First-principles data

crystal	system	functional	remark	ΔG_rxn at 25 °C [kJ mol⁻¹]
aqueous reaction with reactants H2O and Si(OH)3(NHSiF3) and products Si(OH)3(NH2) and SiF3(OH)	1 M undissociated species in pure water, implicit solvent only	ωB97M-V/C-PCM//B3LYP-D4	checked against only a few measurements	-35.0